DFT results

compound & system & theory & remark & result \\
\hline
surface reaction MoO₂F_ads → MoO₂_ads + F_ads on single-crystal Mo(111) & - & r2SCAN+rVV10//rev-vdW-DF2 & this method puts whole depositions too far uphill & reaction energy with each species adsorbed separately 0.37 eV \\
reaction Ti(CH3CH(CH2)CH3)F3* → Ti(CH3C(CH2)CH3)F3* + H* on Al-terminated γ-TiAl(110) & - & rev-vdW-DF2 & this method puts whole depositions too far uphill & reaction energy with each species adsorbed separately 0.18 eV \\
surface reaction CH₃C(C)CH₃_ads → CH₃C(C)CH₂_ads + H_ads on single-crystal Ru(101̄1) & - & optB88-vdW//rev-vdW-DF2 & not checked against measurements & reaction energy with each species adsorbed separately -0.34 eV \\
reaction Ta((CH3)3CN)(NH)* → Ta((CH3)3CN)N* + H* on N-terminated ε-TaN(10-11) & - & optB88-vdW//rev-vdW-DF2 & this method puts whole depositions too far uphill & reaction energy with each species adsorbed separately -0.68 eV \\
amorphous Si₃N₄ with surface densities of 4.3 NH₂ and 4.3 NH per nm² & reaction Ru(PhEt)(Et-chd) → Ru(PhEt)* + Et-chd (Ru(PhEt)(Et-chd) = (1-ethyl-1,4-cyclohexadiene)(ethylbenzene)ruthenium) at a full inhibitor layer of acetic acid (bound by AcOH + NH2* → C2H3O2* + NH3; 4.3 per nm²), supercell area of 1.16 nm² & optB88-vdW//r2SCAN+rVV10 & not checked against measurements; a spectator ligand has slipped on or left its metal; its edge-sharing tetrahedra may be unusually reactive; one patch of a glass that a learned potential made; the separated products may be too high; the slab has a lower form & E(separated products) − E(separated reactants) 1.96 eV \\
pristine amorphous HfO₂ surface & ligand transfer O* + SF4 → O-SF3* + F*, which hands F to a top Hf atom (originally bonded to 5 O), cell area 1.19 nm² & RPBE//r2SCAN+rVV10 & not checked against measurements; one patch of a glass that a learned potential made & reaction energy from the separated reactants to the product -1.65 eV \\
Ru(0001) surface covered by disordered RuO₂ with 3.8 OH/nm² (Ru native-oxide model) & reaction Ru(tmm)(CO)3 → C7H5O3Ru* + H* (by C-H scission; Ru(tmm)(CO)3 = tricarbonyl(trimethylenemethane)ruthenium), supercell area of 1.57 nm² & rev-vdW-DF2//r2SCAN+rVV10 & not checked against measurements; its electronic state is in doubt; one patch of a glass that a learned potential made & reaction energy from the separated reactants to the adsorbed products 0.12 eV \\
splitting of chemisorbed SiF₄ into adsorbed SiF₃ and a fluorine adatom on Si-terminated NbSi₂(101̄2) & - & r2SCAN+rVV10//rev-vdW-DF2 & not checked against measurements & reaction energy with each species adsorbed separately -0.27 eV \\
elementary step *NiI → *Ni + *I on the Si-terminated (111) surface of NiSi₂ & - & r2SCAN+rVV10//rev-vdW-DF2 & this method puts whole depositions too far uphill & reaction energy with each species adsorbed separately 0.02 eV \\
the reaction AlCpI2* → AlI2* + (Cp)* on Al/Ir-terminated IrAl(110) & - & rev-vdW-DF2 & this method puts whole depositions too far uphill & reaction energy with each species adsorbed separately 0.28 eV \\
the reaction CHNH* → CH* + NH* on Si-terminated tetragonal MoSi2(112) & - & r2SCAN+rVV10//rev-vdW-DF2 & not checked against measurements; the surface itself rearranges & reaction energy with each species adsorbed separately -1.40 eV \\
silicon (100)-(2×1) with a single fluorine on each dimer atom & etch step (*Si)2(*SiF)Si• + BCl3(g) → (*Si)2(*SiF)SiCl + BCl2(g) (the dangling bond taking Cl from BCl3), cell area 1.18 nm² & HSE06-D3(BJ)//r2SCAN+rVV10 & not checked against measurements & energy of reaction between the separated reactants and the separated products 0.95 eV \\
dissociation of adsorbed CH₃CCCCH₂ into adsorbed CH₂CCCCH₂ and adsorbed H on the Ru/Si-terminated (110) surface of CsCl-type RuSi & - & optB88-vdW//rev-vdW-DF2 & not checked against measurements & reaction energy with each species adsorbed separately 0.38 eV \\
dissociation of adsorbed OH into adsorbed H and O on the Ni-terminated δ-Ni₂Si(100) surface (lattice parameters b < a < c) & - & r2SCAN+rVV10//rev-vdW-DF2 & not checked against measurements & reaction energy with each species adsorbed separately 0.11 eV \\
TiN(111) with θ(O) = 1 at the next N sites and θ(H) = 1/3 on top of the O & reaction OH* + Hacac → acac* + H2O (Hacac = acetylacetone (enol)), supercell area of 0.93 nm² & optB88-vdW//r2SCAN+rVV10 & not checked against measurements & reaction energy from the separated reactants to the adsorbed products -0.16 eV; E(separated products) − E(separated reactants) 0.66 eV; ΔE_des (gaseous product) 0.82 eV \\
reaction star-C4* → CCC* + C* on Si-terminated PtSi(011) (axes b < a < c) & star-C4: three bare carbon atoms around a fourth & RPBE//rev-vdW-DF2 & not checked against measurements; the surface itself rearranges & reaction energy with each species adsorbed separately -0.81 eV \\